First-principles data

r2SCAN gives Ir on C's site in 4H-SiC (space group P63mc) (4H polytype, quasi-cubic (k) C site, charge -1, Ir relaxed off the site) an Ir off-site displacement Δr of 0.55 angstrom.